1. gaseous hexafluoroethane (C2F6), F atom (bonded to C; one of 6 alike), isolated molecule: HSE06 ΔSCF on r2SCAN+rVV10 geometries F 1s binding energy (referenced to the vacuum level, calibrated to one measured line) 695.15 eV, ΔBE(F 1s) vs. F bonded to H in HF(g) 0.84 eV
2. amorphous indium gallium zinc oxide with an atomic ratio of In:Ga:Zn = 2:2:1, In atom (with a share of the trapped electrons; neighbours O at 2.15, 2.17, 2.19 and 2.30 Å; nearest metal In at 2.91 Å; 2.95 Å from the defect) at interstitial H (charge -1; as a hydroxyl; nearest metals Zn at 2.5 Å, Ga at 2.5 Å, In at 2.8 Å, Zn at 2.8 Å and In at 3.0 Å): HSE06 on r2SCAN geometries (remark: such values missed their lab check, which had only other elements; a learned potential made the glass; metals trap two of the electrons, and in HSE06 such forms are almost never as stable as charge +1) ¹¹⁵In nuclear quadrupole coupling constant (C_Q) 130 MHz, EFG asymmetry parameter η 0.37
3. pristine Mo(110), O atom (in C10H14CuO4; bonded to C, and to Mo of the surface) of the adsorbed product of the step Cu(acac)2 → Cu(acac)* + acac*, coverage 0.89 per nm²: RPBE ΔSCF on r2SCAN+rVV10 geometries (remark: its lab check passed, but had no case like this; the product may have lower forms) E_B(O 1s) (E_F = 0, calibrated to one experimental line) 530.81 eV
4. isolated Ar⁰–W⁰ atom pair, lowest electronic state found, the interaction energy over the bare nuclei's repulsion: scalar-relativistic r2SCAN (remark: not checked against measurements; lacks spin-orbit coupling, which matters here) Coulomb screening factor for atoms 2.8 Å apart 2.86e-05, Coulomb screening factor for atoms 3 Å apart 1.45e-05, Coulomb screening factor for atoms 3.25 Å apart 4.64e-06
5. orthorhombic (oIII, Pca2_1) Hf₀.₇₅Zr₀.₂₅O₂ with 1.56% of its oxygen sites left vacant without charge compensation, stress-free, one quasi-random Hf24Zr8O63 cell, uniform polarization reversal through the tetragonal structure: r2SCAN+rVV10 (remark: not checked against measurements) activation barrier for ferroelectric switching 71.7 meV per formula unit, total energy change on polarization reversal with the dopant configuration frozen 1.0 meV per formula unit, spontaneous polarization P_s (half the switched charge along c) 54.6 μC/cm2
6. reduced-density amorphous InGaZnO₄ (ρ = 5.53 g cm⁻³), O atom (bonded to 2 In, 1 Ga and 1 Zn; 3.00 Å from the defect) at interstitial H (charge +1; as a hydroxyl; nearest metals Ga at 2.4 Å, Ga at 2.6 Å, Zn at 2.6 Å, Zn at 2.9 Å and Ga at 3.0 Å): r2SCAN (remark: such values missed their lab check; a learned potential made the glass) ¹⁷O NMR quadrupolar coupling parameter C_Q -1.11 MHz, EFG asymmetry parameter η 0.50
7. amorphous TiO2 with 4.1 OH per nm², trimethoxy(propyl)silane adsorbed, 1.46 nm² cell: transition-state theory on HSE06-D3(BJ)//r2SCAN+rVV10 (remark: not checked against measurements; one patch of a glass that a learned potential made) activation energy of non-dissociative desorption at 250 °C (Arrhenius) 1.38 eV, log10 k_des (k_des in s⁻¹) for desorption of the intact molecule at 150 °C 4.0, log10 k_des (k_des in s⁻¹) for desorption of the intact molecule at 250 °C 7.2, log10 k_des (k_des in s⁻¹) for desorption of the intact molecule at 350 °C 9.3, log10 k_des (k_des in s⁻¹) for desorption of the intact molecule at 450 °C 10.8
8. hexagonal lanthanum(III) oxide, substitutional Zn impurity at the La site, net spin 2 μB at charge +1 and 1 μB at charge 0: r2SCAN (remark: the same atoms are lower as another defect; the host itself traps this carrier about as well; this method missed its lab check) (+1/0) donor level above the valence band 0.21 eV, (+1/0) donor level below the conduction band 4.01 eV
9. wurtzite AlN with Zn on 8.33% of the cation sites and Si on 8.33% of the cation sites, (0001) film at -1% biaxial strain, one quasi-random Al40Zn4Si4N48 cell, lowest unconstrained path found for polarization reversal in 48 formula units: r2SCAN (remark: not checked against measurements) activation barrier for ferroelectric switching 90.1 meV per formula unit
10. isolated Re⁰–Pb⁰ atom pair, lowest electronic state found, relative to the separate atoms: scalar-relativistic r2SCAN (remark: not checked against measurements; lacks spin-orbit coupling, which matters here) pair interaction energy at an interatomic distance of 2 Å 2.659 eV, pair interaction energy at an interatomic distance of 2.2 Å -0.865 eV, pair interaction energy at an interatomic distance of 2.4 Å -2.153 eV
11. SiCl₃F on the Mo/Si-terminated (110) surface of tetragonal MoSi₂: optB88-vdW//rev-vdW-DF2 (remark: the same calculation in rev-vdW-DF2 missed its lab check on binding energies) adsorption Gibbs free energy ΔG_ads(T, p) at T = 200 °C and p = 10 Pa, harmonic approximation -0.56 eV, adsorption Gibbs free energy ΔG_ads(T, p) at T = 300 °C and p = 10 Pa, harmonic approximation -0.31 eV, adsorption Gibbs free energy ΔG_ads(T, p) at T = 400 °C and p = 10 Pa, harmonic approximation -0.07 eV
12. diamond (carbon), substitutional H atom, charge +1, H relaxed off the site: r2SCAN distance r(H–C) to the nearest C (counting atoms neighbouring H or its initial position) 1.05 Å, H–C stretching force constant for the nearest C among the neighbors of H and of its initial site 35.3 eV/Å², d(H–C) for the 2nd–4th closest C neighboring H or its starting site 2.00 Å, radial force constant for the 2nd to 4th shortest H–C contacts (counting C atoms neighbouring H or its unrelaxed site) 1.2 eV/Å²